Calculated properties

PdTeO3 in P21/m by revM06 -> calculated E_gap 4.39 eV
In4GeO8 in C2/m, No. 12 by r2SCANh -> calculated E_gap 2.52 eV
ordered BaZr0.5Hf0.5O3 in P4/mmm, No. 123 by r2SCAN meta-GGA -> calculated E_gap 3.83 eV
SnGeMo2O8 in Imm2 by optB86b-vdW (remark: not the ground state) -> calculated E_gap 0.00 eV
In5N4 in R-3m, on the lattice of Sc5N4 by HSE06+D3(BJ) -> calculated E_gap 0.00 eV
TlBiCl6 in P312, No. 149, cell parameters taken from InBiCl6 by MN12-SX -> calculated E_gap 3.00 eV
TaCuAl in I4mm, No. 107 by DFT (PBEsol) -> calculated E_gap 0.00 eV
ordered Hg0.4Zn0.6Se0.8Te0.2 in R3m, No. 160, (0001)-plane biaxial strain: +1%, cell clamped out of plane by HSE06 hybrid DFT -> calculated E_gap 0.64 eV